Formula  Space group  System  Method  Remark  Result
cubic Ti7Ag  Fm-3m  -  MACE-MPA-0 (machine-learned potential)  -  bulk modulus 116 GPa
tetragonal GaNaTe2  P-4m2  (001) plane strained biaxially by +1%, remaining dimensions unchanged  r2SCAN  -  median optical transition energy 4.559 eV; elastic strain energy 1.305 meV/atom; avg. in-plane stress (+ = tension) 0.659 GPa
tetragonal VTa8  I4/mmm  -  PET-OMat-S (machine-learned potential)  without LO-TO splitting  maximum zone-center phonon frequency (no LO-TO splitting) 188 cm⁻¹
orthorhombic YBO2Se  Cmc21  -  AM05  -  effective mass of electrons 1.59 m_0
rhombohedral Y2MgSiO6  R-3  -  LDA  doubtful: it includes the strain energy of another functional's geometry  formation energy -3.55 eV per atom
trigonal VTaHfN3  P3m1  -  WC  -  volume per atom 10.2 Å³/atom
monoclinic C10H6B2F4N4  C2/m  pressure: 2 GPa  HISS  -  calculated smallest valence-to-conduction band gap at the same k-point 5.288 eV
Ba2Cd2AsSbF2  P4mm  -  r2SCAN  -  calculated smallest valence-to-conduction band gap at the same k-point 0.926 eV
Sr2MoO5  I4mm  -  HSE06  -  density 4.231 g cm⁻³; mean nearest-neighbor separation 1.985 Å; a-axis length 5.975 Å; unit-cell parameter c 7.723 Å; average distance from the Sr site to its 4 nearest neighbors 2.472 Å
triclinic KSeO4  P-1  +1.5% axial strain in the [100] direction  PBEsol  -  volume per atom 17.6 Å³/atom
orthorhombic AgPd2La2  Cmmm  -  r2SCAN  -  volume per atom 24.6 Å³/atom
tetragonal K4Cd4As2BiSb  I4mm  -  HSE06  -  volume per atom 30.5 Å³/atom
hexagonal SnTaSe2  P63/mmc  -  AM05  -  volume per atom 22.9 Å³/atom
rhombohedral Al3GaBP5  R3m  (10-10)-plane biaxial strain: -0.5%  PBEsol  -  effective mass of electrons 0.22 m_0
orthorhombic Al3Cu2NiZrSc2  Amm2  (100)-plane biaxial strain: +2.25%  r²SCAN+rVV10  -  density of states within about 0.2 eV of the Fermi energy 0.458 states/eV per atom; avg. in-plane stress (+ = tension) 2.049 GPa
orthorhombic Al3Ga4Sb3As4  Imm2  -  PBEsol  doubtful: the gap is so narrow that the bands may be inverted  effective mass of electrons 0.04 m_0